Calculated properties

Formula & Symmetry & Case & Method & Remark & Result \\
\hline
a single Ag adatom at a B step (with a triangular microfacet) of Os(0001) & - & - & transition-state theory on r²SCAN+rVV10 & this method missed its lab check on barriers; only a scale, as the barrier is under 3 kT & rate per path of hopping on the terrace (100 °C) 6.7e+10 s⁻¹; rate per path of hopping on the terrace (250 °C) 1.5e+11 s⁻¹; rate per path of hopping on the terrace (400 °C) 2.4e+11 s⁻¹ \\
rupture of the Si–N linkage upon H$_{2}$F$_{3}$⁻ attack on Si(NHSiH$_{3}$)$_{2}$(NH$_{2}$)–NHSiH$_{3}$ (a molecular model of silicon nitride) in aqueous media & - & with 3 extra explicit water molecules and 1 M etchant, via an associative route & PBE0-D3(BJ)/SMD//B3LYP-D4 & this method missed its lab check & Gibbs energy of the third transition state relative to the separated reactants (Si-N breaks, 25 °C) 4.2 kJ/mol; Gibbs energy of the product complex relative to the separated reactants (25 °C) -66.4 kJ/mol \\
amorphous As2Se3 & - & one HF molecule, at one cell's bottleneck, centred 2.24 Å from the nearest atom of the undisturbed glass, closest contact H to Se 2.04 Å & r²SCAN on r²SCAN+rVV10 geometries & not checked against measurements; a learned potential made the glass; a lower path may be missing & barrier to permeation (highest point of the easiest path through the glass, relative to the free gas) 0.42 eV; barrier to diffusion (highest point of the easiest path through the glass, relative to the lowest site) 0.81 eV \\
bare Co(0001) surface & - & ordered monolayer of the phosphonic acid C12H24F3O3P (R-PO(OH)2 → RPO3H* + ½ H2, R = 12,12,12-trifluorododecyl), grafting density 3.17 molecules/nm², 1 per simulation cell & optB88-vdW on rev-vdW-DF2 geometries & this kind of calculation missed its lab check; such changes were mostly too negative; noisy by about 0.05 eV & change in work function on coating -0.20 eV \\
gaseous ReO2F & - & name: fluorodioxorhenium & binary-encounter-Bethe (BEB) theory on G0W0 levels//ωB97X-D3(BJ) & not checked against measurements & peak total electron-impact ionization cross section 8.64 Å²; electron energy at the peak of the ionization cross section 96 eV \\
(111)-oriented CoSi$_{2}$ with a bare surface ending in the atomic planes Si, Co, Si & - & C atom (bonded to 3 H and In; one of 3 alike) of intact adsorbed InMe3, surface coverage 0.91 nm⁻² & r²SCAN ΔSCF on r²SCAN+rVV10 geometries & not checked against measurements; at best metastable, as a reacted form is lower & core-level C 1s binding-energy shift (relative to C bonded to 3 H and In in gaseous InMe3, after adding the adsorbate-free surface's work function) -2.23 eV; initial-state part of the C 1s shift (relative to C bonded to 3 H and In in gaseous InMe3, after adding the adsorbate-free surface's work function) 0.09 eV; final-state (screening) part of the C 1s shift (relative to C bonded to 3 H and In in gaseous InMe3, after adding the adsorbate-free surface's work function) -2.32 eV \\
the gas-phase protolysis GaClF2 + HCl → GaCl2F + HF & - & - & ωB97M-V//ωB97X-D3(BJ) & this method missed its lab check on activation energies; the saddle lies below the separated products & activation enthalpy at 298 K (from separated reactants, singlet path) -30.4 kJ/mol \\
Ta$_{4}$N$_{5}$ & I4/m & Ni at the N position, energetically preferred site among the inequivalent ones & RPBE on r²SCAN geometries & not checked against measurements & solution energy (against bulk Ni and N2) 2.60 eV \\
hydroxylated (010) face of beta-Ga$_{2}$O$_{3}$ bearing 5.8 terminal and 5.8 bridging OH groups per square nanometer & - & C atom (in C4H10GaO; bonded to 2 H, C and Ga) of the adsorbed product of the step O-GaEt2* + N2O → O-GaEt(OEt)* + N2 (earlier: GaEt3 binds at O-H and loses Et as C2H6), surface coverage 0.73 nm⁻² & PBEsol ΔSCF on r²SCAN+rVV10 geometries & not checked against measurements; the product may have lower forms & core-level C 1s binding-energy shift (relative to C bonded to 2 H, C and Ga in gaseous GaEt3) 0.10 eV \\
the gas-phase ligand exchange TiBr4 + GeH4 → TiHBr3 + GeH3Br & - & - & r²SCAN-D4//ωB97X-D3(BJ) & not checked against measurements & reaction enthalpy at 298 K 115.8 kJ/mol \\
zirconium disilicide & Cmcm & one C atom captured by the Si monovacancy, minimum-energy V_Si site, C neighbors: 2 Si & r²SCAN & - & Bader charge of C -2.05 e; Bader volume of C 16.1 Å³ \\
ruthenium aluminide & Pm$\bar{3}$m & Ca at the Ru position, element-rich limits at μ$_{i}$ = μ$_{i}$(pure element) or where a vacancy formation energy reaches zero, other compounds neglected & RPBE on r²SCAN geometries & not checked against measurements & solution energy (Ru-rich, Ca from bulk Ca) 2.42 eV; solution energy (Al-rich, Ca from bulk Ca) 1.15 eV \\
Q³ α-cristobalite SiO$_{2}$(101) surface (4.9 SiOH nm⁻²) & - & band of the bend of OH bonded to Si (mixed with the Si-O stretch of OH bonded to Si; the lower in wavenumber of 2 such; one mode per cell) at the reacting site before the step O-HfCl3* + tBuOH → O-HfCl2(OtBu)* + HCl (earlier: HfCl4 binds at O-H and loses Cl as HCl), supercell cross-section 1.6 nm² & GGA-PBEsol & such values missed their lab check in r2SCAN+rVV10 & harmonic wavenumber 870 cm-1 \\
N$_{2}$O* → NO* + N* on ethylbenzene-precovered Mo(110) (1.7 molecules/nm²) & - & 1.75 nm² cell, PhEt: ethylbenzene & r²SCAN+rVV10//rev-vdW-DF2 & not checked against measurements; it may split as it lands; the search may have missed a lower arrangement of the layer & reaction energy (each species adsorbed separately) -2.31 eV \\
hydroxylated ($\bar{1}$11) face of monoclinic-phase ZrO$_{2}$ bearing 4.5 bridging OH groups per square nanometer & - & intact adsorbed ClF3, surface coverage 0.75 nm⁻² & r²SCAN on r²SCAN+rVV10 geometries & at best metastable, as a reacted form is lower & shift of the vacuum level by the adsorbate (relative to the adsorbate-free surface) 0.72 eV \\
bare NiO(100) surface & - & ligand transfer O* + SOCl2 → O-SOCl* + Cl*, which hands Cl to a top Ni atom (originally bonded to 5 O), 1.38 nm^2 surface supercell & HSE06-D3(BJ)//r²SCAN+rVV10 & not checked against measurements; a higher saddle may lie on the way; the saddle covers only a later part of the step; the saddle may be that of another motion & transition-state energy (relative to the separated reactants) -1.21 eV \\